Calculated properties

When the band of the symmetric Mo-C stretch of CH2 bonded to three Mo (mixed with the rock of CH2 bonded to three Mo; 2 modes per cell) at the reacting site after the step Me* → CH2* + H* (earlier: Me is adsorbed alone) on clean Mo(110) (1.1 nm² cell) is calculated with PBEsol (remark: not checked against measurements; the product may have lower forms), the absolute IR intensity A per cell (E-field perpendicular to the surface) is 1.0 km/mol.
We ran LAK on r²SCAN geometries on InAlP2 (P-4m2) with Zn on 12.5% of the In sites (1.4×10²¹ cm⁻³) (ordered alloy, periodic array of neutral dopants, at the undoped r2SCAN lattice, no spin-orbit coupling) (remark: not checked against measurements) and found that its doping-induced valence band edge shift (aligned at the host cores) is 0.128 eV, its VBM spectral weight is 96 %, its Zn contribution to the valence band maximum is 4.3 %, its doping-induced conduction band edge shift (aligned at the host cores) is 0.121 eV, its remaining spectral weight at the bottom of the conduction band is 100 % and its Zn character at the bottom of the conduction band is 2.7 %.
We ran r²SCAN on N on O's site next to N on O's site in Si2N2O (space group Cmc21) (charge +2) (remark: such values missed their lab check; the frozen core may make Si's shifts 10 to 20% too large) and found that its initial-state chemical shift of the Si 2p binding energy with respect to the defect-free host, averaged over 2 atoms located 2.0 Å from the center of the defect is 1.75 eV and its initial-state chemical shift of the Si 2p binding energy with respect to the defect-free host, averaged over 2 atoms located 2.7 Å from the center of the defect is 1.69 eV.
When Si on O's site in wurtzite BeO (space group P63mc) is calculated with DD-RSH-CAM (remark: this charge state isn't settled), the Si dopant offset from the lattice site at q = +6 is 1.59 Å.